Computed values

DFT (PBEsol) predicts that CaCd3 (Pm-3m, No. 221) has a heat of formation of -0.23 eV/atom. Experiment gives CaCd3 (phase not stated) a formation enthalpy of -126 kJ/mol, or -0.3265 eV/atom.